{"compound": "Mg4Pt5ZnGe5", "space_group": "I-4", "method": "DFT-PBEsol", "density [g/cm3]": 9.22, "density of states at the Fermi level [per eV per atom]": 0.45}
{"compound": "DyLaOSe2", "space_group": "P4/nmm, no. 129", "method": "DFT (r2SCAN)", "density [g/cm3]": 6.52}
{"compound": "half-Heusler PtYSb", "method": "DFT (r2SCAN)", "density [g/cm3]": 9.44, "energy above the lowest-energy combination of other phases [meV per atom]": -173, "E_coh per atom [eV atom⁻¹]": 5.47}
{"compound": "Th3Al3Si", "space_group": "Imm2", "method": "DFT-PBEsol", "density [g/cm3]": 7.99, "density of states at the Fermi level [per eV per atom]": 0.67}
{"compound": "CF5Cl", "space_group": "R3m, no. 160", "method": "r2SCAN+rVV10", "density [g/cm3]": 2.19, "energy above the lowest-energy combination of other phases [meV per atom]": 56, "E_coh per atom [eV atom⁻¹]": 3.45}
{"compound": "Sn4NiSr", "space_group": "Cmcm, no. 63", "method": "DFT (r2SCAN)", "density [g/cm3]": 6.99, "energy above the lowest-energy combination of other phases [meV per atom]": 61, "E_coh per atom [eV atom⁻¹]": 3.55, "density of states at the Fermi level [per eV per atom]": 0.49}
{"compound": "PbPdLi2", "space_group": "F-43m, no. 216", "method": "DFT (r2SCAN)", "density [g/cm3]": 8.02, "energy above the lowest-energy combination of other phases [meV per atom]": -25, "E_coh per atom [eV atom⁻¹]": 2.98, "density of states at the Fermi level [per eV per atom]": 0.33}
{"compound": "AlTc3Th2", "space_group": "Cmcm, no. 63", "method": "DFT (r2SCAN)", "density [g/cm3]": 11.13, "E_coh per atom [eV atom⁻¹]": 5.98, "density of states at the Fermi level [per eV per atom]": 0.983}
{"compound": "LaLiGeS4", "space_group": "P2_1/m, no. 11", "method": "DFT (r2SCAN)", "density [g/cm3]": 3.40, "E_coh per atom [eV atom⁻¹]": 4.41}
{"compound": "SnInBa", "space_group": "P6_3mc, no. 186", "method": "hybrid DFT (HSE06)", "density [g/cm3]": 5.81}
{"compound": "Al2Mg10Sr5N12", "space_group": "Amm2, no. 38", "system": "without spin polarization", "method": "r2SCAN+rVV10", "density [g/cm3]": 3.66, "E_coh per atom [eV atom⁻¹]": 4.15}
{"compound": "GeBrCl", "space_group": "P3m1", "method": "r2SCAN+D4", "density [g/cm3]": 3.72, "energy above the lowest-energy combination of other phases [meV per atom]": 65}